Computed values

| Crystal | Case | Theory | Remark | Result |
|---|---|---|---|---|
| gaseous WF6(PMe3) | - | PBE0-D3(BJ) | - | shortest W-F distance, centre to ligand 1.858 Å; max. W-F bond length (central atom to ligand) 1.887 Å; W-P bond length (central atom to ligand) 2.615 Å; intrinsic atomic orbital charge on the central W 2.31 e; Q$_{Bader}$ of the central W 3.35 e |
| hydroxylated rutile SnO2(110), with 4.7 terminal OH and 4.7 bridging OH per nm² | reaction O-H* + O-GaMe2* → (O)2GaMe* + CH4 (later ligand exchange; following O-H* + GaMe3 → O-GaMe2* + CH4; the grafted Ga is bonded to one O and one OH of the surface), 1.29 nm² cell | r²SCAN+rVV10 | not checked against measurements; sensitive to the slab's thickness | ΔE$_{rxn}$ (separated products, best site found) 0.28 eV |
| polar o-ZrO$_{2}$ co-doped on the cation sublattice with Y (12.5%) and W (6.25%) | unstressed, disorder represented by a single Zr$_{26}$Y$_{4}$W$_{2}$O$_{64}$ quasirandom cell | r²SCAN+rVV10 | - | ECN of Y 6.7; mean bond length at Y sites 2.267 Å; ECN of Zr 6.6; mean bond length at Zr sites 2.143 Å; ECN of W 5.5; mean bond length at W sites 1.928 Å |
| pristine W(100) | one impact of a neutral 15 eV He atom, normal incidence, impact parameters 0.93 Å to top-layer W and 1.44 Å to W at depth 1.5 Å, slab at 0 K, depth measured from the topmost host atom, positive inward | r²SCAN molecular dynamics | one trajectory, not a mean | kinetic energy carried by the projectile 16.4 fs into the trajectory 10.98 eV; kinetic energy carried by the projectile 19.4 fs into the trajectory 7.91 eV; kinetic energy carried by the projectile 32.8 fs into the trajectory 7.18 eV; kinetic energy carried by the projectile 40.3 fs into the trajectory 3.16 eV; kinetic energy carried by the projectile 49.6 fs into the trajectory 11.91 eV; kinetic energy carried by the projectile 60.2 fs into the trajectory 12.95 eV |
| Bi at the Cu(111)/β-Si$_{3}$N$_{4}$(0001) coincidence interface | interfacial solute density of one atom per 0.50 nm², 9:1 surface cells in coincidence at 0°, Si$_{3}$N$_{4}$ side strained by -0.3% and -0.3% | DFT-r2SCAN | not checked against measurements; an idealized interface, with no sites tried inside the Si3N4; the conductor would break within itself first; the fracture surfaces are metastable; includes a transfer of charge that parted faces wouldn't have | surface segregation energy, substitutional solute in bulk Cu to the Si$_{3}$N$_{4}$ fracture surface, negative if bound -2.15 eV |
| bixbyite In$_{2}$O$_{3}$ | S$_\text{O}$, BTE-RTA at 300 K, neutral defect density of 1e20 cm^-3 | HSE06 (partly with r²SCAN force constants) + T-matrix and Boltzmann transport | the same calculation in r2SCAN missed its lab check | frequency below which phonons contribute 50% of κ$_{L}$ 1.4 THz; phonon mean free path at 50% cumulative thermal conductivity 120 nm |
| amorphous In-Ga-Zn-O (In:Ga:Zn = 1:1:4) | O atom (bonded to 1 Ga and 3 Zn; 3.53 Å from the defect) at an O vacancy (charge 0; the missing O was bonded to 4 Zn; nearest metals Zn at 1.7 Å, Zn at 1.8 Å, Zn at 2.0 Å, Zn at 2.1 Å and Zn at 2.8 Å) | DFT-r2SCAN | not checked against measurements; a learned potential made the glass; with the core hole its sign may differ | initial-state O 1s core-level binding energy shift relative to the O average in the defect-free film -0.25 eV; initial-state O 1s core-level binding energy shift relative to the same atom in the defect-free structure -0.02 eV |
| reconstructed clean β-Si$_{3}$N$_{4}$(0001) surface after replacement of 0.7 N atoms per nm² with 3 F each | lateral cell area of 1.50 nm² | r²SCAN+rVV10 | a rebuilt layer, which a real surface needn't reach; from a provisional projection | ICOHP(F-Si), mean for added F bonded to 1 Si -8.98 eV; ⟨ICOBI⟩(F–Si), added F, CN_Si = 1 0.68 |